Computed values

SiGeO₄ in No. 173 / AM05 / calculated E_gap: 4.01 eV
WSeTe in Pnnm, sheet, 2 layers / GLLB-SC (remark: doubtful) / electron effective mass: 0.53 m0
tellurium in No. 152, substitutional I impurity, sublattice concentration 1/27 / DFT (PBE) (remark: doubtful) / substitution energy: 0.17 eV
Tl₃SbS₃ in No. 160, neutral Sb vacancy, 28-atom simulation cell / DFT (r2SCAN) / calculated largest spacing between adjacent energy levels near the Fermi level: 0.443 eV / calculated electronic gap between occupied and empty levels: 0.000 eV; vs expt.: undoped Tl3SbS3 (R3m): band gap 1.8 eV
CuS2 in Pnnm / DFT (PBE) / N(E) within ~0.2 eV of E_F: 0.448 states/eV per atom
Hg₂SSe (101̄0) in No. 186, film 11.3 angstroms in thickness / DFT (PBE) / mean nearest-neighbor separation: 2.562 Å / film thickness t from the outermost nuclear positions: 10.38 Å / shortest interatomic distance: 2.420 Å
Zn₂MgO₃ (010) in No. 44, film 19.4 angstroms in thickness / DFT (PBE) (remark: doubtful: it includes the strain energy of another functional's geometry) / specific surface energy: 0.98 J/m2
GeSi₃ in No. 115, In substituting for Ge, sublattice concentration 1/8 / DFT (PBE) (remark: doubtful: it includes the strain energy of another functional's geometry) / substitution energy: 1.18 eV
CdHg4S5 in I-4m2 / MACE-MPA-0 (machine-learned potential) / V/N: 27.0 A^3/atom
Ni₂Hf₃Si₃ in No. 63, neutral Hf self-interstitial, 48-atom simulation cell / r²SCAN+rVV10 / N(E) within ~0.4 eV of E_F: 0.446 states/eV per atom
Zn₄SSe₂Te (112̄0) in No. 156, film 4.0 angstroms in thickness / DFT-LDA / ionization potential: 6.22 eV
BaPb2Zr2TiO9 in P3m1 / MACE-MPA-0+D3(BJ) (machine-learned potential) / highest zone-center phonon frequency of the computed cell: 777.5 cm-1